Within r²SCAN, a (100)-oriented L-Mg2NF surface is found to have a γ_surf of 1.08 J m-2.